Calculated properties

Ag1 Ga1 Pd1 Pt1 (P4mm) by DFT (r2SCAN) -> phonon-limited resistivity at 300 K 4.8 μΩ cm
Pt2Mo-type MoNi2 (Immm) by DFT (r2SCAN) -> phonon-limited resistivity at 300 K 16.2 μΩ cm
hafnium indium carbide MAX phase, at a pressure of 16 GPa by DFT-PBEsol -> phonon-limited resistivity at 300 K 10.5 μΩ cm; vs experiment: Hf2InC (211 MAX phase, P63/mmc) at ambient pressure: resistivity 55 μΩ cm (300 K)
Hf1 Sb1 Ti2 (P4/mmm) by DFT (r2SCAN) -> phonon-limited resistivity at 300 K 66.4 μΩ cm
C1 N2 O1 Zr4 (P2/m), lattice parameters set to Ti₄CN₂O values by DFT-PBEsol -> phonon-limited resistivity at 300 K 8.2 μΩ cm
Pt3Pd (Cmmm) by DFT-PBEsol -> phonon-limited resistivity at 300 K 8.8 μΩ cm
Al4 Au1 In1 Y1 (P4/mmm), lattice parameters set to YRhInAl₄ values by DFT (r2SCAN) -> phonon-limited resistivity at 300 K 20.7 μΩ cm
ZrNiSi (P63mc), on the lattice of TiNiSi by DFT (r2SCAN) (remark: doubtful) -> phonon-limited resistivity at 300 K 33.1 μΩ cm
Sc3Zn2Ga (P-3m1) by DFT (r2SCAN) -> phonon-limited resistivity at 300 K 27.1 μΩ cm
N1 S3 Sc4 (Cmmm), lattice parameters set to Sc₄BS₃ values by DFT (r2SCAN) -> phonon-limited resistivity at 300 K 53.6 μΩ cm
Mo6IrCu (P4/mmm) by DFT (r2SCAN) -> phonon-limited resistivity at 300 K 18.8 μΩ cm
GeSi2C2Sn (P3m1), +5.4% shear strain between [1-100] and [11-20] by DFT-PBEsol (remark: doubtful: the k-mesh, or the interpolation on it, may be too coarse) -> phonon-limited resistivity at 300 K 32.5 μΩ cm
RuCuAl (P-3m1) by DFT-PBEsol -> phonon-limited resistivity at 300 K 15.8 μΩ cm
BaZnInSn (R3m) by DFT-PBEsol -> phonon-limited resistivity at 300 K 61.4 μΩ cm
NbV2Pd3 (P4/mmm) by DFT-PBEsol -> phonon-limited resistivity at 300 K 18.3 μΩ cm
Al2 Ni1 (P6̄2m) by DFT-PBEsol -> phonon-limited resistivity at 300 K 18.3 μΩ cm
MgZr2Rh3 (P4/mmm) by DFT-PBEsol -> phonon-limited resistivity at 300 K 29.2 μΩ cm
Mo4CoSi (I422) by DFT-PBEsol -> phonon-limited resistivity at 300 K 82.3 μΩ cm
Hf1 N1 Sc1 (P3m1) by DFT (r2SCAN) -> phonon-limited resistivity at 300 K 50.9 μΩ cm
Ge3 Si1 Ti1 W1 (Amm2) by DFT-PBEsol -> phonon-limited resistivity at 300 K 14.5 μΩ cm
Mg1 N1 Sc2 (R3̄m) by DFT (r2SCAN) -> phonon-limited resistivity at 300 K 35.4 μΩ cm
CaCuO2 (P4/mmm) by DFT (r2SCAN) -> phonon-limited resistivity at 300 K 6.4 μΩ cm
Mo3 W5 (C2), lattice parameters set to Nb₃W₅ values by DFT-PBEsol -> phonon-limited resistivity at 300 K 6.6 μΩ cm
RuCuZn2 (Fm-3m) by DFT-PBEsol -> phonon-limited resistivity at 300 K 6.0 μΩ cm